Simulation summary

formula & space group & system & functional & remark & maximum zone-center phonon frequency (no LO-TO splitting) [cm-1] \\
\hline
Sr₂MgS₃ & P-3m1 & - & PET-OMat-S (machine-learned potential) & without LO-TO splitting & 304 \\
Ge3Si11 & R3m & +2.4% uniaxial strain along [1-100] & HSE06 & without LO-TO splitting & 509 \\